Calculated properties

We ran PBEsol on orthorhombic In<sub>3</sub>PAs<sub>2</sub> (No. 44) ((001) in-plane biaxial strain of +1.6%, no out-of-plane cell relaxation) and found that its E<sub>strained</sub> − E<sub>unstrained</sub> is 5.354 meV atom⁻¹ and its avg. in-plane stress (+ = tension) is 1.922 GPa. We ran SevenNet-l3i5 (machine-learned potential) on chalcopyrite cadmium tin phosphide ((001) plane strained biaxially by +1.5%) and found that its E<sub>strained</sub> − E<sub>unstrained</sub> is 2.581 meV atom⁻¹ and its avg. in-plane stress (+ = tension) is 1.035 GPa. When TiCo7 (P-6m2) (-1.5% biaxial strain in the (0001) plane) is calculated with MEAM (force field), the E<sub>strained</sub> − E<sub>unstrained</sub> is 6.111 meV atom⁻¹ and the avg. in-plane stress (+ = tension) is -5.898 GPa. When monoclinic CaSiP<sub>2</sub>O<sub>8</sub> (No. 15) (-3.6% uniaxial strain parallel to [001]) is calculated with r2SCAN, the E<sub>strained</sub> − E<sub>unstrained</sub> is 7.390 meV atom⁻¹ and the uniaxial stress σ (positive in tension) is -5.524 GPa. When tetragonal MnNi<sub>2</sub>As (No. 123) ((001) plane strained biaxially by -2.4%) is calculated with PET-OMat-S (machine-learned potential), the E<sub>strained</sub> − E<sub>unstrained</sub> is 6.301 meV atom⁻¹ and the avg. in-plane stress (+ = tension) is -3.615 GPa. We ran PET-MAD-S 1.6 (machine-learned potential) on trigonal Ga<sub>3</sub>B<sub>3</sub>As<sub>4</sub>Sb<sub>2</sub> (No. 156) ((0001) plane strained biaxially by -2.4%) and found that its E<sub>strained</sub> − E<sub>unstrained</sub> is 12.05 meV atom⁻¹ and its avg. in-plane stress (+ = tension) is -4.274 GPa. We ran MACE-MPA-0+D3(BJ) (machine-learned potential) on W3Se3S2Te (Cm) (+6.75% shear strain between [100] and [010]) and found that its E<sub>strained</sub> − E<sub>unstrained</sub> is 21.95 meV atom⁻¹ and its shear stress component is 5.112 GPa. When Cu2ZnGeS2Te2 (C2) (+1.2% biaxial strain in the (001) plane) is calculated with PBEsol+D3(BJ), the E<sub>strained</sub> − E<sub>unstrained</sub> is 2.180 meV atom⁻¹ and the avg. in-plane stress (+ = tension) is 1.218 GPa.